DFT results

Ca2CoCuN2 (space group Pmmm), Ir substituting for Co, 1 in 4 | DFT-PBEsol | substitution energy: 0.04 eV